{"formula": "3-atom Cu nanocluster on the Si(100)-(2×1) surface whose dimer atoms are each terminated by one Cl", "case": "most stable cluster geometry obtained, surface reaction not included", "xc": "rev-vdW-DF2", "remark": "the same calculation in r2SCAN+rVV10 missed its lab check; an atom lies within the surface; includes the cost of raising sunken adatoms to the surface; rests on an intact structure that is metastable against reacting with the surface; the flat form isn't level", "binding energy per atom against isolated adatoms (positive if bound) [eV]": 0.46, "energy to detach one atom as an isolated adatom [eV]": 0.74}